DFT results

| Compound | System | Functional | Remark | Result |
|---|---|---|---|---|
| gaseous Ta(OH)3 | name: trihydroxotantalum | ωB97M-V//ωB97X-D3(BJ) | not checked against measurements; the ion is at best metastable | electron affinity (adiabatic) -0.11 eV; anion VDE 0.64 eV |
| low-density a-InGaZnO4 model with ρ = 5.53 g·cm⁻³ | O atom (bonded to 2 In and 2 Zn; 3.78 Å from the defect) at interstitial H (charge +1; as a hydroxyl; nearest metals Ga at 2.3 Å, In at 2.8 Å, In at 2.9 Å, In at 3.2 Å and In at 3.3 Å) | DFT (r2SCAN) | not checked against measurements; a learned potential made the glass; without the cell's charged background, about 0.2 eV higher per unit of positive charge; with the core hole its sign may differ | initial-state O 1s core-level binding energy shift relative to the O average in the defect-free film -0.21 eV; O 1s binding energy shift in the initial-state approximation, relative to the same atom without the defect 0.14 eV |
| gaseous BMe2(OEt) | name: ethoxydimethylborane | CCSD(T)//ωB97X-D3(BJ) | not checked against measurements | first vertical ionization energy 10.47 eV; IE_ad 9.59 eV |
| pristine Co(0001) | bis(ethylcyclopentadienyl)ruthenium adsorbed on a full inhibitor layer of ethanol (bound by EtOH → C2H5O* + ½ H2; 5.4 per nm²), A = 1.47 nm² per cell | optB88-vdW//r2SCAN+rVV10 | not checked against measurements | molecular E_ads, negative for exothermic adsorption -0.79 eV |
| F impurity at the (10-11) symmetric tilt boundary with [1-210] tilt axis in hexagonal close-packed Ru | solute coverage of one atom per 0.66 nm² | DFT (PBEsol) | the same calculation in r2SCAN missed its lab check | segregation energy at the most stable site, relative to a substitutional site in bulk Ru (negative = favorable segregation) -0.73 eV |
| O2/Rh(111) with 1.3 acac nm⁻² preadsorbed | 1.57 nm² cell, acac: acetylacetonate | rev-vdW-DF2 | this method missed its lab check on clean surfaces | adsorption energy E_ads (negative = bound) -1.77 eV |
| gas-phase ion-pair formation e⁻ + GaH(OiPr) → GaH⁻ + OiPr⁺ (rearranged) + e⁻ | - | CCSD(T)//ωB97X-D3(BJ) | not checked against measurements | thermodynamic threshold energy at 0 K 7.99 eV |
| cubic diamond (C) | C self-interstitial, charge +1, spin 1/2, about D2 symmetry, nucleus: C with 4 C at 1.51 to 1.55 Å, 2.19 Å from the atom with the most spin, mean of 4 alike | r2SCAN on HSE06 geometries | in a test radical the isotropic part was over 25% off the all-electron value | ¹³C Fermi contact term a 11.6 MHz; ¹³C anisotropic hyperfine parameter b (A∥ = a + 2b) 0.75 MHz |